Computed values

With scalar-relativistic MP2, we obtain for a two-atom system of uncharged Mn and Ba in free space (lowest state identified, atoms colliding head-on, vs. initial relative kinetic energy) (remark: not checked against measurements; far from CCSD(T), as second order isn't enough) a closest-approach distance at 30 eV of 1.348 Å.

With scalar-relativistic r2SCAN, we obtain for a two-atom system of uncharged Ni and Cu in free space (lowest state identified, atoms colliding head-on, vs. initial relative kinetic energy) (remark: not checked against measurements) a closest-approach distance at 1 eV of 1.656 Å, a closest-approach distance at 3 eV of 1.563 Å, a closest-approach distance at 10 eV of 1.393 Å, a closest-approach distance at 30 eV of 1.195 Å, a closest-approach distance at 100 eV of 0.961 Å and a closest-approach distance at 300 eV of 0.746 Å.

With scalar-relativistic r2SCAN, we obtain for a two-atom system of uncharged Be and Cr in free space (lowest state identified, atoms colliding head-on, vs. initial relative kinetic energy) (remark: not checked against measurements) a closest-approach distance at 1000 eV of 0.2865 Å and a closest-approach distance at 3000 eV of 0.1685 Å.

With scalar-relativistic CCSD(T), we obtain for a two-atom system of uncharged Kr and Lu in free space (lowest state identified, atoms colliding head-on, vs. initial relative kinetic energy) (remark: not checked against measurements) a closest-approach distance at 1000 eV of 0.679 Å.

Calculations on a two-atom system of uncharged S and Cu in free space (lowest state identified, atoms colliding head-on, vs. initial relative kinetic energy) with scalar-relativistic ωB97M-V (remark: not checked against measurements) yield a closest-approach distance at 1 eV of 1.558 Å, a closest-approach distance at 3 eV of 1.488 Å, a closest-approach distance at 10 eV of 1.339 Å, a closest-approach distance at 30 eV of 1.136 Å, a closest-approach distance at 100 eV of 0.886 Å and a closest-approach distance at 300 eV of 0.687 Å.

With scalar-relativistic CCSD(T), we obtain for a two-atom system of uncharged In and Hg in free space (lowest state identified, atoms colliding head-on, vs. initial relative kinetic energy) (remark: not checked against measurements) a closest-approach distance at 1 eV of 2.317 Å, a closest-approach distance at 3 eV of 2.101 Å, a closest-approach distance at 10 eV of 1.830 Å, a closest-approach distance at 30 eV of 1.572 Å, a closest-approach distance at 100 eV of 1.286 Å and a closest-approach distance at 300 eV of 1.024 Å.

With scalar-relativistic ωB97M-V, we obtain for a two-atom system of uncharged Be and I in free space (lowest state identified, atoms colliding head-on, vs. initial relative kinetic energy) (remark: not checked against measurements) a closest-approach distance at 1 eV of 1.650 Å, a closest-approach distance at 3 eV of 1.562 Å, a closest-approach distance at 10 eV of 1.381 Å, a closest-approach distance at 30 eV of 1.138 Å, a closest-approach distance at 100 eV of 0.831 Å and a closest-approach distance at 300 eV of 0.596 Å.

Calculations on a two-atom system of uncharged Li and Rh in free space (lowest state identified, atoms colliding head-on, vs. initial relative kinetic energy) with scalar-relativistic CCSD(T) (remark: not checked against measurements) yield a closest-approach distance at 1000 eV of 0.3211 Å and a closest-approach distance at 3000 eV of 0.1881 Å.

With scalar-relativistic LDA, we obtain for an isolated pair of neutral Cd and Re atoms (lowest electronic state found, head-on collision, by centre-of-mass energy) (remark: not checked against measurements; lacks spin-orbit coupling, which matters here) a closest-approach distance at 1 eV of 2.230 Å, a closest-approach distance at 3 eV of 2.040 Å, a closest-approach distance at 10 eV of 1.773 Å, a closest-approach distance at 30 eV of 1.513 Å and a closest-approach distance at 100 eV of 1.219 Å.

Calculations on a two-atom system of uncharged B and K in free space (lowest state identified, atoms colliding head-on, vs. initial relative kinetic energy) with scalar-relativistic CCSD(T) (remark: not checked against measurements) yield a closest-approach distance at 1000 eV of 0.2994 Å and a closest-approach distance at 3000 eV of 0.1718 Å.

With scalar-relativistic ωB97M-V, we obtain for an isolated pair of neutral Li and V atoms (lowest electronic state found, head-on collision, by centre-of-mass energy) (remark: not checked against measurements) a closest-approach distance at 1 eV of 1.668 Å, a closest-approach distance at 3 eV of 1.456 Å, a closest-approach distance at 10 eV of 1.122 Å, a closest-approach distance at 30 eV of 0.876 Å, a closest-approach distance at 100 eV of 0.621 Å and a closest-approach distance at 300 eV of 0.4174 Å.

With scalar-relativistic r2SCAN, we obtain for a two-atom system of uncharged I and Hf in free space (lowest state identified, atoms colliding head-on, vs. initial relative kinetic energy) (remark: not checked against measurements) a closest-approach distance at 300 eV of 0.997 Å, a closest-approach distance at 1000 eV of 0.743 Å and a closest-approach distance at 3000 eV of 0.548 Å.